{"formula": "Na₂ZnSnSeS₃", "sg": "Cm, No. 8", "xc": "AM05+U", "remark": "doubtful: it includes the strain energy of another functional's geometry", "energy relative to the composition-weighted average of Na₂ZnSnS₄ and Na₂ZnSnSe₄ in their I4̄2m forms [meV/atom]": 2.526}